First-principles data

Task: estimate the PBEsol on r²SCAN geometries result for Co interstitial in a-LaAlO₃ (E_F − E_VBM = E_g/2) (remark: not checked against measurements; a learned potential made the glass).
Answer: most stable charge state 2 e